DFT results

Crystal & Symmetry & System & Method & Remark & ²⁹Si isotropic hyperfine coupling constant [MHz] & Anisotropic ²⁹Si hyperfine constant b (A∥ = a + 2b) [MHz] \\
\hline
elemental silicon (Si) & - & gold at a substitutional site complexed with aluminum at a substitutional site, charge +1, spin 1/2, about Cs symmetry, nucleus: Si with 3 Si at 2.34 to 2.36 Å and 1 Au at 2.42 Å, with the most spin & DD-PBE0 on HSE06 geometries & the isotropic part lacks core polarization & -44.3 & -24.0 \\
Si2N2O & Cmc21 & vacancy of O next to a vacancy of Si, charge -1, spin 1/2, about C1 symmetry, nucleus: Si with 1 O at 1.64 Å and 3 N at 1.69 to 1.76 Å, 1.69 Å from the atom with the most spin & DD-PBE0 on HSE06 geometries & the isotropic part lacks core polarization & 34.5 & -2.39 \\
4H-carborundum & - & carbon vacancy complexed with oxygen on the carbon site, 4H polytype, charge +1, spin 1/2, on the hexagonal site of C and the quasi-cubic site of C, about Cs symmetry, nucleus: Si with 3 C at 1.87 to 1.91 Å and 1 Si at 2.62 Å, with the most spin, mean of 2 alike & r2SCAN on HSE06 geometries & the isotropic part lacks core polarization & -236 & -29.3 \\
zinc-blende SiGe & F-43m & interstitial C, an ordered alloy, charge -1, spin 1/2, about Cs symmetry, nucleus: Si with 4 Ge at 2.38 to 2.40 Å, 5.74 Å from the atom with the most spin, mean of 4 alike & r2SCAN on HSE06 geometries & the isotropic part lacks core polarization & -21.5 & -1.40 \\
β-Si3N4 & P63/m & interstitial C, charge +3, spin 1/2, about Cs symmetry, nucleus: Si with 4 N at 1.70 to 1.86 Å, 2.83 Å from the atom with the most spin, mean of 2 alike & PBEsol on HSE06 geometries & the isotropic part lacks core polarization & -29.9 & -2.31 \\
low quartz (silicon(IV) oxide) & - & vanadium on the silicon site, charge -1, spin 1, about C2 symmetry, nucleus: Si with 4 O at 1.58 to 1.63 Å, 3.16 Å from the atom with the most spin, mean of 2 alike, the higher in isotropic coupling's size of 2 such & DD-PBE0 on HSE06 geometries & the isotropic part lacks core polarization & -5.21 & -0.76 \\
zircon-type hafnium(IV) silicate & - & silicon vacancy, charge -1, spin 1/2, about C1 symmetry, nucleus: Si with 4 O at 1.63 Å, 2.91 Å from the atom with the most spin & hybrid DFT (HSE06) & the isotropic part lacks core polarization & -0.17 & -0.50 \\